Simulation summary

| compound | space group | case | method | remark | result |
|---|---|---|---|---|---|
| Cu17In2 | R-3m | Pb substituting for In, 1 in 4 | vdW-DF3-opt2 | - | density of states within about 0.4 eV of the Fermi energy 0.346 states/eV per atom |
| rock-salt HfC | Fm-3m | - | HISS | - | density of states within about 0.4 eV of the Fermi energy 0.086 states/eV per atom |
| (110) Au1 Bi1 Sn1 surface | F$\bar{4}$3m | 7.2 Å thick | r2SCAN meta-GGA | - | specific surface energy 0.4 J/m^2 |
| (110) Au1 Ni1 Pt4 surface | P4/mmm | 7.8 Å thick | WC | doubtful: it includes the strain energy of another functional's geometry | specific surface energy 2.3 J/m^2 |
| CaPtPdIn | F-43m | (110) surface, 9.4 Å film | r2SCAN meta-GGA | - | density of states within about 0.2 eV of the Fermi energy 0.314 states/eV per atom |
| Ir3 Mo2 Rh3 | P$\bar{6}$m2 | - | AM05 | - | density of states within about 0.4 eV of the Fermi energy 0.739 states/eV per atom |
| Co12 Ta1 W2 | I4/m | - | PET-OMat-S (machine-learned potential) | - | arithmetic mean of the Voigt and Reuss shear moduli 101.2 GPa; Hill Young's modulus E$_H$ 260.3 GPa; c$_{11}$ 315.7 GPa; c$_{12}$ 127.7 GPa; c$_{13}$ 165.4 GPa; c$_{33}$ 278.8 GPa |
| Ga3 N2 P1 | Imm2 | Si substitutional on P (SiP), 1/5 substitution | r2SCAN meta-GGA | - | substitution energy 2.4 eV |
| Ag1 Ca1 Pd1 Zn1 | R3m | - | DFT (PBEsol) | - | cell volume per atom 20 Å³ per atom |
| KBrF$_6$ (potassium hexafluorobromate(V)) | R$\bar{3}$m | - | HSE06 hybrid DFT | - | lattice constant a 7.727 Å; length of lattice vector c 7.491 Å |
| N1 Ti6 | P$\bar{3}$1m | neutral vacant Ti site (VTi), 28 atoms/cell | DFT (PBEsol) | - | density of states within about 0.4 eV of the Fermi energy 1.053 states/eV per atom |
| orthorhombic perovskite ytterbium orthochromite | - | neutral interstitial Li atom (Li$_{i}$), 40 atoms/cell | r2SCAN meta-GGA | 4f levels left out; 4f moments left out | total magnetic moment per cell 25 Bohr magnetons; max. atomic spin moment m$_s$ 2.950 Bohr magnetons |
| Ga2PSb | P1 | neutral Sb vacancy (site 2 of 3), 24-atom cell, from the pure elements | OFR2 | doubtful: it includes the strain energy of another functional's geometry | formation enthalpy 2.6 eV |
| (10$\bar{1}$0) Se1 Si1 Y2 surface | R$\bar{3}$m | 7.0 Å thick | DFT (PBEsol) | - | density of states within about 0.2 eV of the Fermi energy 0.657 states/eV per atom |
| RbHgF2Br | P21/m | (010) surface, 9.7 Å film | HSE06 hybrid DFT | - | electron affinity χ 3.3 eV |
| ordered FeIn$_{0.125}$Ga$_{0.125}$Al$_{0.75}$ | Fmmm | - | PET-OMat-S (machine-learned potential) | - | polycrystalline shear wave velocity 3.288 km/s; θ$_D$ from the mean sound velocity 471.9 K |
| W4Cr5 | I4/mmm | neutral W vacancy, 27-atom cell, Cr-rich | r2SCAN meta-GGA | - | formation enthalpy 4.0 eV |
| Cl6 Li1 Ti1 Tl2 | R$\bar{3}$ | - | MACE-MPA-0 (machine-learned potential) | - | formation energy -1.5 eV/atom |
| Al4 O11 Y4 | Pm | neutral Al self-interstitial (Al$_{i}$), 38 atoms/cell | DD-RSH-CAM | - | calculated E$_{LUMO}$ − E$_{HOMO}$ 1.719 eV; total magnetic moment per cell 1 Bohr magnetons; max. atomic spin moment m$_s$ 0.072 Bohr magnetons |
| Al5 In1 Sb6 | Pm | - | r2SCAN+rVV10 | - | calculated largest energy gap near the Fermi level 1.316 eV; calculated E$_{LUMO}$ − E$_{HOMO}$ 1.316 eV |
| (010) Al4 Cu1 Pd1 Y2 surface | Amm2 | 10.6 Å thick | HSE06 hybrid DFT | - | calculated energy band gap 0.0 eV |
| (001) Ba1 In1 Pd1 surface | C2/m | 5.7 Å thick | r2SCAN meta-GGA | doubtful | density of states within about 0.2 eV of the Fermi energy 0.669 states/eV per atom |
| Al6 Co5 Fe1 | Cmmm | neutral Al on the Co site (AlCo) (site 3 of 3), 36-atom host supercell, chemical potentials taken from the elemental phases | DFT (PBEsol) | - | formation enthalpy 1.8 eV |
| Br6 Sr1 Th1 | - | nanosheet | N12 | - | IP 6.4 eV |
| ZnTe (zinc telluride) | P6$_4$22 | Pt substitutional on Zn (PtZn), 1/12 substitution | DFT (PBEsol) | - | calculated E$_{LUMO}$ − E$_{HOMO}$ 0.000 eV |
| As1 Cs2 Cu1 | Cmcm | - | DFT (PBEsol) | - | bulk modulus 18 GPa |
| Ag1 Ca2 Pd3 | R$\bar{3}$m | neutral Ag on the Pd site (AgPd), 24 atoms/cell | r2SCAN meta-GGA | - | mean outward relaxation of the nearest neighbours around the defect 0.005 Å; maximum host-atom displacement 0.060 Å |
| Nb2Au | - | (100) film, about 8 Å thick | DFT (PBEsol) | - | lattice constant a 3.350 Å; b-axis length 9.285 Å; mean NN distance 2.713 Å; thickness d from the bottommost to the topmost atom 6.841 Å |
| Si5C | Cmc21 | neutral Si vacancy (site 5 of 5), 60-atom cell, C-rich | DFT (PBEsol) | - | formation enthalpy 1.1 eV |
| Al1 Pd4 Sc5 | - | (101) surface slab, film thickness ~10 Å, {510}-oriented with respect to the parent cubic axes, Au in place of the outermost Pd | DFT (PBEsol) | - | electron work function 3.8 eV |
| C1 Si3 Sn1 | Imm2 | Ga substitutional on C (GaC) (next to 4 Sn), 1/10 substitution | r2SCAN meta-GGA | - | lattice constant a 3.683 Å; b-axis length 3.787 Å; length of lattice vector c 26.89 Å; average distance from the dopant site to its 4 nearest neighbors 2.507 Å; volume change per atom 2.105 % |
| (110) Fe1 Pd1 Pt4 surface | P4/mmm | 7.7 Å thick | HISS | - | electron work function 5.2 eV |